Computed values

RPBE gives the (11-20) surface of CdIn4Sb4S (R3m) (remark: on (11−20), C next to In, O to In and Sb, at a higher saddle than the lowest, with the bond at 1.77 Å) an E_TS for CO2 dissociation in RPBE of 2.08 eV.